Calculated properties

Co(CH₂CHCH₂)(CO)₂* dissociation into Co(CH₂CHCH₂)(CO)* and CO* on Co(0001) by rev-vdW-DF2 (remark: the saddle has no imaginary mode on a rigid slab) -> Co-O distance in the transition state (breaking bond) 2.43 Å, net Bader charge on the adsorbate in the transition state -1.15 e, zero-point correction to the forward barrier -0.04 eV